Sr2CuO2Br (space group R-3m), O_Br center by r²SCAN with HSE06 band edges (remark: further charges may be stable) => unpaired-spin count for q = 0 1, unpaired-spin count for q = -1 0.00